Formula  Space group  Case  Functional  Remark  Result
AuScBr4  C2/m  -  LDA  -  directional harmonic mean hole mass ⟨1/m_h*⟩⁻¹ 0.964 m_0
La2YAlO6  Amm2  -  r2SCAN  -  directional harmonic mean hole mass ⟨1/m_h*⟩⁻¹ 1.143 m_0
YGaAl2N4  P-42m  -  PBEsol  -  directional harmonic mean hole mass ⟨1/m_h*⟩⁻¹ 1.596 m_0; Hill-averaged shear modulus G_H 58.73 GPa; E_VRH 157.6 GPa; C11 215.9 GPa; C12 137.2 GPa
Sc5In2N7  C2/m  -0.75% biaxial strain in the (001) plane  r2SCAN  doubtful  directional harmonic mean hole mass ⟨1/m_h*⟩⁻¹ 0.638 m_0